First-principles data

Al(CH3)2Cl adsorbed on Al-terminated Al3Ti(110) precovered with 15.0 F per nm² (supercell area of 1.4 nm²) was studied in rev-vdW-DF2 (remark: the surface itself rearranges; the layer rearranges into a higher form than its reference, and a lower one may exist; the layer has a lower arrangement that the search missed; may include a further rebuilding of the surface), where its minimum adsorbate–surface Cl–Al distance equals 2.27 angstrom, its maximum Al-C bond length within the adsorbate equals 1.95 angstrom and its adsorbate Al–Cl bond length equals 2.39 angstrom. Within rev-vdW-DF2, Al(CH3)2Cl on I-precovered (6.6 nm⁻²) Al-terminated γ-TiAl(110) (supercell area of 1.37 nm²) (remark: the surface itself rearranges; the layer rearranges into a higher form than its reference, and a lower one may exist; an adsorbed state may be short-lived; may include a further rebuilding of the surface) is found to have a minimum adsorbate–surface Cl–Al distance of 2.38 angstrom, a maximum Al-C bond length within the adsorbate of 1.96 angstrom and an adsorbate Al–Cl bond length of 2.33 angstrom.